the reaction Si3H8* → SiH3SiHSiH3* + H* on Si-terminated tetragonal WSi2(112) precovered with 9.6 CO per nm² (1.24 nm² cell) was studied in r2SCAN+rVV10//rev-vdW-DF2 (remark: the same calculation in rev-vdW-DF2 missed its lab check on clean surfaces' barriers; the surface itself rearranges; the layer rearranges into a lower form than its reference; the layer has a lower arrangement that the search missed; counts from the reactant's rearranged layer; the top may be too high, as its layer is in a higher form than the reactant's; the search may have missed a lower arrangement of the layer; may include a further rebuilding of the surface; the layer is metastable; the top lies below the separated reactants or products), where its barrier height from the adsorbed reactant to the transition state equals 1.48 eV. Within HSE06, a Na(Ga) center in Al3GaP4 in P-43m (an ordered alloy, with the pure elements as reservoirs) (remark: not checked against measurements) is found to have a defect formation energy with EF halfway between the VBM and CBM of 2.93 eV, an energetically most favorable charge state, Fermi level halfway between VBM and CBM of -2 e, an E_form at the VBM (q = 0) of 3.65 eV, an E_form at the VBM (q = -1) of 4.27 eV and an E_form at the VBM (q = -2) of 5.23 eV. diffusion of the interstitial F in bulk RuAl was studied in r²SCAN (remark: this method missed its lab check), where its Em equals 0.12 eV. Within ωB97M(2) with measured sublimation enthalpies, the reaction 1/2 [RhCl(PF3)2]2(g) + 1/4 N2H4(g) → Rh(s) + 2 PF3(g) + 1/4 N2(g) + HCl(g) (remark: the same calculation in ωB97M-V missed its lab check) is found to have a heat of reaction at 298 K (ΔH) of 0.94 eV. Within HSE06, an O vacancy with added F near the interface of monoclinic HfO2(001) on amorphous SiO2 (1.5 Å into the monoclinic HfO2 from interface 1) (remark: one site in one model) is found to have a total spin magnetisation in charge state 0 of 1 μB, a shortest bond distance from the F atom, to a neighbouring Hf, charge state 0 of 2.192 Å, a q_IAO(F), charge state 0 of -0.51 e and a largest atomic Hirshfeld spin population, on Hf, charge state 0 of 0.50 μB. Within PBEsol on r2SCAN geometries, dissolved Pd in Os in P63/mmc (remark: the same calculation in r2SCAN missed its lab check on differences between solutes) is found to have an equilibrium Ea for diffusion via vacancies, from the ground-state site of 6.35 eV. A surface O atom (bonded to 2 Hf, and to Hf of the adsorbate; 0.1 Å below the adsorbate-free surface's top heavy atom; O-Hf 2.15 to 2.21 Å, O-adsorbate Hf 2.00 Å) beside the adsorbed product of the step O-H* + (O)2Hf(NEtMe)2* → (O)3Hf(NEtMe)* + HNEtMe (earlier: Hf(NEtMe)4 binds at O-H and loses NEtMe as HNEtMe, then the grafted group loses NEtMe as HNEtMe to another O-H) on hydroxylated monoclinic HfO2(001), with 7.6 bridging OH per nm² (coverage 0.95 per nm²) was studied in r2SCAN ΔSCF on r2SCAN+rVV10 geometries (remark: its lab check passed, but had no case like this; the product may have lower forms), where its O 1s BE (vs. E_vac of the adsorbate-free surface, one-point calibration to experiment) equals 535.65 eV, its O 1s core-level shift with respect to the substrate line equals 0.35 eV, its initial-state contribution to the O 1s core-level shift relative to the substrate peak equals 0.22 eV and its O 1s XPS shift due to final-state effects, measured from the substrate's own peak equals 0.13 eV. Within LAK on r2SCAN geometries, an O atom (bonded to 1 In, 1 Ga and 1 Zn; 3.05 Å from the defect) at interstitial H (charge -1; as a hydroxyl; nearest metals Ga at 2.2 Å, Zn at 2.4 Å, Zn at 2.5 Å, Ga at 2.5 Å and Zn at 2.6 Å) in In-Ga-Zn oxide (amorphous, 1:2:1 metal atomic ratio) (remark: such values missed their lab check; a learned potential made the glass; metals trap two of the electrons, and in HSE06 such forms are almost never as stable as charge +1; includes a lasting rearrangement of the glass) is found to have a ¹⁷O quadrupolar coupling constant C_Q of 5.23 MHz.